{"formula": "bare TiN(100) vs. amorphous SiO2 (4.1 OH nm⁻²)", "case": "initial uptake of tricarbonyl(trimethylenemethane)ruthenium after the inhibitor thiophene (100 Pa; a full layer wherever it stays), p_precursor = 10 Pa", "xc": "transition-state theory on r2SCAN+rVV10 (no better than guessing on published processes)", "remark": "this method missed its lab check on sticking probabilities; first steps on ideal surfaces, not a film's selectivity; one patch of a glass that a learned potential made; the reference surface relaxed to a lower form; the slab has a lower form; this approach missed its lab check on selectivity", "log10 of the uptake rate on TiN(100) over that on SiO2 (150 °C)": 7.2}